r²SCAN+rVV10 with HSE06 band edges run on WTeS/MoSSe vdW heterojunction finished: electron barrier from the lower sheet into the upper = -0.712 eV
r²SCAN+rVV10 with HSE06 band edges run on HfSe3/ZrSSe vdW heterojunction finished: electron barrier from the lower sheet into the upper = 0.274 eV